- Ca2ZnNBi (P4/mmm): r²SCAN average volume per atom 20.7 Å^3/atom
- DyNiIn₂ (Cmcm): r²SCAN average volume per atom 20.9 Å^3/atom
- Mg₃Y₃Pt₂Al (P6̄2m): PET-OMAD-S (machine-learned potential) average volume per atom 21.5 Å^3/atom
- Mg₃Y₃Pd₂Au (P6̄2m): r2SCAN+SOC average volume per atom 21.9 Å^3/atom